First-principles data

hybrid DFT (HSE06) predicts that TiSi2-type RuAl$_{2}$ has a formation energy of -0.9 eV per atom.

PET-MAD-S 1.6 (machine-learned potential) predicts that In$_{4}$Ga$_{2}$P$_{5}$As in P3m1 has a formation energy of -0.4 eV per atom.

DFT (PBEsol) gives CuAuAgIn in Pmm2 a formation energy of -0.1 eV per atom.

SCAN gives FeRhPt$_{4}$ in Amm2 (remark: doubtful: it includes the strain energy of another functional's geometry) a formation energy of -0.2 eV per atom.

MACE-MPA-0 (machine-learned potential) predicts that ZrCo$_{2}$Al in Pm$\bar{3}$m has a formation energy of -0.4 eV per atom.

DFT (r2SCAN) gives CaLaBiZrO$_{6}$ in R3 a formation energy of -3.1 eV per atom.

vdW-DF-cx predicts that Mg$_{3}$LaHf$_{2}$ in P4/mmm (remark: doubtful: it includes the strain energy of another functional's geometry) has a formation energy of 0.2 eV per atom.

LAK predicts that Cs2ZrClBr5 in I4mm (remark: doubtful: it includes the strain energy of another functional's geometry) has a formation energy of -2.1 eV per atom.